DFT results

[RPBE] near-interface Si dangling bond with three N back-bonds at Si₃N₄ on both polar faces of Al₀.₂₅Ga₀.₇₅N, 5.1 Å into the amorphous Si3N4 from interface 2, the N face, (000-1), of Al0.25Ga0.75N against Si3N4, total charge 0, reaction: Si• + HF → Si-F + H (remark: one path at one site in one model; the start was held apart, and is no minimum; a higher saddle may be missing; more than one step, with one saddle converged; the path dips below its start; not checked against measurements): forward energy barrier = 0.27 eV